xifengite (Fe₅Si₃), gold replacing silicon, 1 in 12; PBEsol+DMFT; largest lasting moment of a d shell in the paramagnet: 2.022 μB; largest instantaneous moment of a d shell: 2.442 μB
Ti3Fe2In (space group P4/mmm); PBEsol+DMFT; largest lasting moment of a d shell in the paramagnet: 0.173 μB; largest instantaneous moment of a d shell: 1.690 μB; mass enhancement of the quasiparticles: 1.246
tetragonal Ca₂RhN₂ (space group #139), neutral calcium monovacancy, 25-atom cell; PBEsol+DMFT; largest lasting moment of a d shell in the paramagnet: 0.251 μB; largest instantaneous moment of a d shell: 1.272 μB
orthorhombic VPd₅(010) surface (space group #65), 11.4 Å film; PBEsol+DMFT; largest lasting moment of a d shell in the paramagnet: 1.067 μB; largest instantaneous moment of a d shell: 2.145 μB; mass enhancement of the quasiparticles: 1.737